{"compound": "gaseous AlCl2(PH3)", "system": "name: dichloro(phosphine)aluminium", "method": "ωB97M-V//ωB97X-D3(BJ)", "remark": "not checked against measurements", "ionisation energy (vertical) [eV]": 7.29, "IE_ad [eV]": 6.18, "electron affinity (vertical) [eV]": 1.11, "adiabatic electron affinity (optimised anion fragmented but still loosely held together) [eV]": 2.13, "VDE (fragmented anion, loosely held together) [eV]": 3.07}
{"compound": "gaseous SiH2(iPr)", "system": "name: dihydrido(isopropyl)silicon", "method": "B2GP-PLYP-D3(BJ)//ωB97X-D3(BJ)", "remark": "not checked against measurements", "ionisation energy (vertical) [eV]": 7.95, "IE_ad [eV]": 6.94, "electron affinity (vertical) [eV]": 0.62, "first VDE of the corresponding monoanion [eV]": 1.63}
{"compound": "gaseous HfF4(CO)", "system": "name: carbonyltetrafluorohafnium", "method": "PBE0-D3(BJ)//ωB97X-D3(BJ)", "remark": "not checked against measurements", "ionisation energy (vertical) [eV]": 13.62, "adiabatic electron affinity [eV]": 1.30, "first VDE of the corresponding monoanion [eV]": 2.63}
{"compound": "gaseous TaOI", "system": "name: iodooxotantalum", "method": "r2SCAN-D4//ωB97X-D3(BJ)", "remark": "not checked against measurements; a ground state's spin is unsure", "ionisation energy (vertical) [eV]": 7.84, "IE_ad [eV]": 7.68, "adiabatic electron affinity [eV]": 1.83}
{"compound": "gaseous Al(vinyl)Cl2", "system": "name: dichloro(vinyl)aluminium", "method": "PBE0-D3(BJ)//ωB97X-D3(BJ)", "remark": "not checked against measurements", "ionisation energy (vertical) [eV]": 10.60, "IE_ad [eV]": 9.69, "adiabatic electron affinity [eV]": 0.97, "first VDE of the corresponding monoanion [eV]": 2.04}
{"compound": "gaseous BCl3(OH2)", "system": "name: aquatrichloroboron", "method": "r2SCAN-D4//ωB97X-D3(BJ)", "remark": "not checked against measurements", "ionisation energy (vertical) [eV]": 10.16, "IE_ad [eV]": 9.98, "adiabatic electron affinity (optimised anion fragmented but still loosely held together) [eV]": 1.01, "VDE (fragmented anion, loosely held together) [eV]": 5.10}
{"compound": "gaseous Zr(NMe2)3", "system": "name: tris(dimethylamido)zirconium", "method": "r2SCAN-D4//ωB97X-D3(BJ)", "remark": "not checked against measurements", "ionisation energy (vertical) [eV]": 5.24, "IE_ad [eV]": 5.15}
{"compound": "gaseous MoCl2(CO)", "system": "name: carbonyldichloromolybdenum", "method": "CCSD(T)//ωB97X-D3(BJ)", "remark": "not checked against measurements; a ground state's spin is unsure", "ionisation energy (vertical) [eV]": 8.64, "IE_ad [eV]": 8.17, "electron affinity (vertical) [eV]": 2.22, "adiabatic electron affinity [eV]": 2.56}